Q: What does HSE06 give for cubic Ge4SeTe3 [No. 221] (remark: doubtful: it includes the strain energy of another functional's geometry)?
A: The ΔE_mix vs. Fm-3m GeTe and Fm-3m GeSe is 19.22 meV atom⁻¹.

Task: estimate the SCAN result for tetragonal Ge2SeTe [No. 123] (remark: doubtful: it includes the strain energy of another functional's geometry).
Answer: ΔE_mix vs. Fm-3m GeTe and Fm-3m GeSe 31.25 meV atom⁻¹

Task: estimate the SCAN result for cubic Ge4Se3Te [No. 221] (remark: doubtful: it includes the strain energy of another functional's geometry).
Answer: ΔE_mix vs. Fm-3m GeTe and Fm-3m GeSe 24.34 meV atom⁻¹